First-principles data

1. TaNb6C7 in No. 187: PET-MAD-S 1.6 (machine-learned potential) formation enthalpy -0.34 eV per atom
2. RuSeTe in No. 31: PET-MAD-S 1.6 (machine-learned potential) formation enthalpy -0.45 eV per atom
3. LiSbTe2 in No. 5: LDA formation enthalpy -0.43 eV per atom
4. EuBi2Al2O7 in R32: PBE+U formation enthalpy -2.63 eV per atom
5. YGa3N4 in No. 65: LDA (remark: doubtful: it includes the strain energy of another functional's geometry) formation enthalpy -0.70 eV per atom
6. SnS2 (tin disulfide) in No. 227: SCAN formation enthalpy -0.47 eV per atom [experimental value: SnS2 (berndtite, P-3m1): formation enthalpy -36.7 kcal/mol]
7. Hf3ZrS8 in Amm2: r2SCAN (remark: doubtful: it includes the strain energy of another functional's geometry) formation enthalpy -1.55 eV per atom
8. Sn2Ge3SiN8 in C2: MACE-MPA-0+D3(BJ) (machine-learned potential) formation enthalpy -0.23 eV per atom
9. InGa2AsSb2 in No. 119: PBE (remark: doubtful: it includes the strain energy of another functional's geometry) formation enthalpy -0.13 eV per atom
10. Hg4TeSeS2 in Cm: r2SCAN (remark: doubtful) formation enthalpy -0.18 eV per atom
11. CaScGaC2 in No. 115: LDA formation enthalpy 0.74 eV per atom
12. Mg5Zn2O7 in No. 12: SevenNet-0 (machine-learned potential) formation enthalpy -2.34 eV per atom